Simulation summary

Compound; Symmetry; Theory; Remark; K/G; Longitudinal sound velocity [km/s]; Transverse acoustic velocity [km/s]; Debye velocity [km/s]; T_Debye [K]; Minimum lattice thermal conductivity [W/(m·K)]
Ba4LaIn5; P4/mmm; DFT (r2SCAN); metallic, and in good metals electrons carry most of the heat; 1.76; 2.94; 1.67; 1.86; 166; 0.31